r2SCAN gives MgSi<sub>2</sub>C<sub>2</sub> (space group #166) a ΔH<sub>f</sub> of -0.1 eV/atom. r2SCAN gives Ti<sub>6</sub>HgB<sub>8</sub>C (space group #160) a ΔH<sub>f</sub> of -1.0 eV/atom. r2SCAN+U predicts that CsTlNi<sub>2</sub>Mo<sub>3</sub>O<sub>12</sub> (space group #198) has a ΔH<sub>f</sub> of -1.8 eV/atom. r2SCAN+rVV10 predicts that K<sub>2</sub>(NO<sub>3</sub>)(N<sub>3</sub>) (space group #26) has a ΔH<sub>f</sub> of -0.7 eV/atom. Experimentally, LiTaO3 (hexagonal, R3c) has a formation enthalpy of -1419.2 kJ/mol (298 K). r2SCANh gives LiTaO<sub>3</sub> (space group #62) a ΔH<sub>f</sub> of -2.8 eV/atom. r2SCAN predicts that BaCaTaN<sub>3</sub> (space group #4) has a ΔH<sub>f</sub> of -1.4 eV/atom. Measurements on GaN (P63mc) find a formation enthalpy of -37.7 kcal/mol (standard heat of formation extracted from N2 equilibrium pressure curve, equilibrium N2 pressure). r2SCAN gives beta-GaN a ΔH<sub>f</sub> of -0.6 eV/atom. r2SCAN predicts that Mg<sub>3</sub>B<sub>4</sub>O (space group #160) has a ΔH<sub>f</sub> of -0.8 eV/atom. As measured, CdGeP2 (I-42d) has a formation enthalpy of -97.2 kJ/mol. r2SCAN gives CdGeP<sub>2</sub> (space group #33) a ΔH<sub>f</sub> of -0.2 eV/atom. r2SCAN predicts that InRhS<sub>3</sub> (space group #141) has a ΔH<sub>f</sub> of -0.7 eV/atom. HSE06+D3 gives ZnAl2GeSb4 (space group I-42m) a ΔH<sub>f</sub> of -0.1 eV/atom. r2SCAN+rVV10 gives MgGe<sub>2</sub>F<sub>6</sub> (space group #31) a ΔH<sub>f</sub> of -2.8 eV/atom.